Calculated properties

triclinic Na₂CaP₂O₇ (space group P-1), neutral vacancy on the Na sublattice (4-fold site), 48-atom cell
functional: r2SCAN meta-GGA
total magnetization of the cell: 1 μB
largest single-site spin moment (m_max): 0.110 μB